r2SCAN+rVV10 gives La2PtAs in Cmcm a bare conduction-electron plasma energy Ep of 3.39 eV, a smallest principal value of unscreened ħω_p of 1.31 eV, a lowest bulk plasmon energy of 11.37 eV, an absorptance averaged over the solar spectrum in the opaque limit of 57 %, a visible light transmission (VLT) through a 10 nm film of 31 % and a spectral width of the hyperbolic regime of 0.33 eV.
r2SCAN meta-GGA predicts that MoWSc2C3 in Cm, no. 8 has a bare conduction-electron plasma energy Ep of 3.44 eV, a smallest principal value of unscreened ħω_p of 2.43 eV, a lowest bulk plasmon energy of 20.91 eV, an absorptance averaged over the solar spectrum in the opaque limit of 48 %, a visible light transmission (VLT) through a 10 nm film of 32 % and a spectral width of the hyperbolic regime of 0.00 eV.
r2SCAN meta-GGA predicts that SnZn2Ca2 in Immm, no. 71 has a bare conduction-electron plasma energy Ep of 4.29 eV, a smallest principal value of unscreened ħω_p of 3.36 eV, a lowest bulk plasmon energy of 11.60 eV, a LSPR quality factor −ε′/ε″ (λ = 633 nm) of 0.56, an absorptance averaged over the solar spectrum in the opaque limit of 41 % and a visible light transmission (VLT) through a 10 nm film of 28 %.
r2SCAN meta-GGA gives In2AsSe in R-3m a bare conduction-electron plasma energy Ep of 5.86 eV, a smallest principal value of unscreened ħω_p of 5.49 eV, a lowest bulk plasmon energy of 14.74 eV, an absorptance averaged over the solar spectrum in the opaque limit of 46 %, a visible light transmission (VLT) through a 10 nm film of 36 % and a spectral width of the hyperbolic regime of 0.00 eV.
r2SCAN meta-GGA gives BiY6S4 in Cmcm, no. 63 a bare conduction-electron plasma energy Ep of 2.43 eV, a smallest principal value of unscreened ħω_p of 2.24 eV, a lowest bulk plasmon energy of 16.85 eV, a LSPR quality factor −ε′/ε″ (λ = 633 nm) of 0.56, an absorptance averaged over the solar spectrum in the opaque limit of 44 % and a visible light transmission (VLT) through a 10 nm film of 51 %.
r2SCAN meta-GGA gives AuMn3Ti4 in P4/mmm, no. 123 a bare conduction-electron plasma energy Ep of 3.71 eV, a lowest bulk plasmon energy of 14.74 eV, an absorptance averaged over the solar spectrum in the opaque limit of 42 %, a visible light transmission (VLT) through a 10 nm film of 18 %, a spectral width of the hyperbolic regime of 0.00 eV and a ⟨ε2^inter⟩ (800–2500 nm) of 36.
r2SCAN meta-GGA gives ZnRuHf6 in I4/mmm, no. 139 a bare conduction-electron plasma energy Ep of 3.02 eV, a smallest principal value of unscreened ħω_p of 2.93 eV, a lowest bulk plasmon energy of 17.13 eV, a LSPR quality factor −ε′/ε″ (λ = 633 nm) of 0.02, an absorptance averaged over the solar spectrum in the opaque limit of 40 % and a visible light transmission (VLT) through a 10 nm film of 21 %.
r2SCAN meta-GGA gives GaPd2Sc2 in Immm, no. 71 a bare conduction-electron plasma energy Ep of 4.35 eV, a smallest principal value of unscreened ħω_p of 2.21 eV, a lowest bulk plasmon energy of 12.66 eV, a LSPR quality factor −ε′/ε″ (λ = 633 nm) of 0.24, an absorptance averaged over the solar spectrum in the opaque limit of 44 % and a visible light transmission (VLT) through a 10 nm film of 36 %.
r2SCAN meta-GGA gives GaRuSc in P-62m, no. 189 a bare conduction-electron plasma energy Ep of 3.06 eV, a lowest bulk plasmon energy of 16.52 eV, a LSPR quality factor −ε′/ε″ (λ = 633 nm) of 0.11, an absorptance averaged over the solar spectrum in the opaque limit of 42 %, a visible light transmission (VLT) through a 10 nm film of 26 % and a spectral width of the hyperbolic regime of 0.00 eV.
r2SCAN meta-GGA predicts that Zr3NiPt2ZnAl2 in Amm2 has a bare conduction-electron plasma energy Ep of 3.38 eV, a smallest principal value of unscreened ħω_p of 1.32 eV, a lowest bulk plasmon energy of 15.61 eV, an absorptance averaged over the solar spectrum in the opaque limit of 43 %, a visible light transmission (VLT) through a 10 nm film of 19 % and a spectral width of the hyperbolic regime of 0.39 eV.
r2SCAN meta-GGA gives Bi2Pd3Sb2 in C2/m, no. 12 a bare conduction-electron plasma energy Ep of 5.01 eV, a smallest principal value of unscreened ħω_p of 4.63 eV, a lowest bulk plasmon energy of 11.10 eV, a LSPR quality factor −ε′/ε″ (λ = 633 nm) of 0.60, an absorptance averaged over the solar spectrum in the opaque limit of 31 % and a visible light transmission (VLT) through a 10 nm film of 24 %.
r2SCAN meta-GGA gives Pd8Nb2Ta in C2/m, no. 12 a bare conduction-electron plasma energy Ep of 2.92 eV, a smallest principal value of unscreened ħω_p of 2.36 eV, a lowest bulk plasmon energy of 10.04 eV, an absorptance averaged over the solar spectrum in the opaque limit of 42 %, a visible light transmission (VLT) through a 10 nm film of 16 % and a spectral width of the hyperbolic regime of 0.00 eV.